Task: estimate the hybrid DFT (HSE06) result for In2ClF (P21/m).
Answer: calculated Eg 0.42 eV

Q: What does hybrid DFT (HSE06) give for SrMgP3O2N5 (P21/c)?
A: The calculated Eg is 5.62 eV.